Simulation summary

compound, space group, theory, remark, result
ZrCu₂S₃, "C2/m, monoclinic", DFT (r2SCAN), -, wavenumber of the lowest-lying optical phonon at the Brillouin zone centre (negative if imaginary) -38.00 cm⁻¹
TiV5Sn2, P-4m2, PET-OMat-S (machine-learned potential), -, wavenumber of the lowest-lying optical phonon at the Brillouin zone centre (negative if imaginary) 76.83 cm⁻¹
CdHgSnSiBi₄, "I-4, tetragonal", MS0, doubtful: it includes the strain energy of another functional's geometry, ΔE_mix vs. I-4 Hg₂SnSiBi₄ and I-4 Cd₂SnSiBi₄ 1.623 meV atom⁻¹
GaAuTi, "F-43m, cubic", DFT-PBEsol, -, wavenumber of the lowest-lying optical phonon at the Brillouin zone centre (negative if imaginary) 182.1 cm⁻¹; Δn (ne − no) 0.000